Computed values

| crystal | method | remark | result |
|---|---|---|---|
| Mo monomer on a monolayer of Ag strained pseudomorphically to W(110) | transition-state theory on PBEsol with r²SCAN+rVV10's prefactor | not checked against measurements; the clean slab's structure differs between functionals; the added element's arrangement is assumed | adatom hop rate per path along the easy diffusion direction at 25 °C 5.2e+07 s⁻¹; adatom hop rate per path along the easy diffusion direction at 100 °C 4.1e+08 s⁻¹; adatom hop rate per path along the easy diffusion direction at 250 °C 4.4e+09 s⁻¹; adatom hop rate per path along the easy diffusion direction at 400 °C 1.6e+10 s⁻¹ |
| Cu monomer on a monolayer of Ru strained pseudomorphically to Mo(110) | transition-state theory on RPBE with r²SCAN+rVV10's prefactor | not checked against measurements; the added element's arrangement is assumed | adatom hop rate per path along the easy diffusion direction at 25 °C 110000 s⁻¹; adatom hop rate per path along the easy diffusion direction at 100 °C 3.6e+06 s⁻¹; adatom hop rate per path along the easy diffusion direction at 250 °C 1.9e+08 s⁻¹; adatom hop rate per path along the easy diffusion direction at 400 °C 1.8e+09 s⁻¹ |
| a single Ir adatom on one layer of pseudomorphic Cu on Ir(111) | transition-state theory on r²SCAN+rVV10 | not checked against measurements; the added element's arrangement is assumed; only a scale, as the barrier is under 3 kT | adatom hop rate per path along the easy diffusion direction at 400 °C 1.8e+11 s⁻¹ |
| single rhodium adatom on one pseudomorphic layer of Rh on Ru(0001) | transition-state theory on RPBE with r²SCAN+rVV10's prefactor | not checked against measurements; the added element's arrangement is assumed | adatom hop rate per path along the easy diffusion direction at 25 °C 5.3e+09 s⁻¹; adatom hop rate per path along the easy diffusion direction at 100 °C 1.7e+10 s⁻¹; adatom hop rate per path along the easy diffusion direction at 250 °C 6.7e+10 s⁻¹ |
| single adatom of In on a one-layer-thick MoS$_{2}$ sheet | transition-state theory on PBEsol with r²SCAN+rVV10's prefactor | the same calculation in r2SCAN+rVV10 missed its lab check on barriers; only a scale, as the barrier is under 3 kT | adatom hop rate per path along the easy diffusion direction at 100 °C 1.5e+11 s⁻¹; adatom hop rate per path along the easy diffusion direction at 250 °C 3.1e+11 s⁻¹; adatom hop rate per path along the easy diffusion direction at 400 °C 4.7e+11 s⁻¹ |
| a single Ta adatom on Cu(110) | transition-state theory on PBEsol with r²SCAN+rVV10's prefactor | the same calculation in r2SCAN+rVV10 missed its lab check on barriers; the adatom is metastable, as it's lower once it enters or rearranges the surface; the prefactor is assumed, and may be tenfold off; only a scale, as the barrier is under 3 kT | adatom hop rate per path along the easy diffusion direction at 25 °C 2.7e+11 s⁻¹; adatom hop rate per path along the easy diffusion direction at 100 °C 4.5e+11 s⁻¹; adatom hop rate per path along the easy diffusion direction at 250 °C 8e+11 s⁻¹; adatom hop rate per path along the easy diffusion direction at 400 °C 1.1e+12 s⁻¹ |
| a single Rh adatom on Rh(111) under 3% of biaxial compression | transition-state theory on RPBE with PBEsol's prefactor | not checked against measurements | adatom hop rate per path along the easy diffusion direction at 25 °C 7.3e+09 s⁻¹; adatom hop rate per path along the easy diffusion direction at 100 °C 2.3e+10 s⁻¹; adatom hop rate per path along the easy diffusion direction at 250 °C 8.2e+10 s⁻¹ |
| single Co adatom on a pseudomorphic Ni monolayer on Co(0001) | transition-state theory on r²SCAN+rVV10 with RPBE's prefactor | not checked against measurements; the added element's arrangement is assumed; only a scale, as the barrier is under 3 kT | adatom hop rate per path along the easy diffusion direction at 25 °C 4e+11 s⁻¹; adatom hop rate per path along the easy diffusion direction at 100 °C 5.8e+11 s⁻¹; adatom hop rate per path along the easy diffusion direction at 250 °C 8.8e+11 s⁻¹; adatom hop rate per path along the easy diffusion direction at 400 °C 1.1e+12 s⁻¹ |
| a single O adatom on Ta(110) | transition-state theory on r²SCAN+rVV10 | this method missed its lab check on barriers | adatom hop rate per path along the easy diffusion direction at 25 °C 630 s⁻¹; adatom hop rate per path along the easy diffusion direction at 100 °C 67000 s⁻¹; adatom hop rate per path along the easy diffusion direction at 250 °C 1.3e+07 s⁻¹; adatom hop rate per path along the easy diffusion direction at 400 °C 2.5e+08 s⁻¹ |
| a single Mn adatom on bare TiN(100) | transition-state theory on r²SCAN+rVV10 | this method missed its lab check on barriers | adatom hop rate per path along the easy diffusion direction at 25 °C 5.4e+07 s⁻¹; adatom hop rate per path along the easy diffusion direction at 100 °C 4.3e+08 s⁻¹; adatom hop rate per path along the easy diffusion direction at 250 °C 4.5e+09 s⁻¹; adatom hop rate per path along the easy diffusion direction at 400 °C 1.7e+10 s⁻¹ |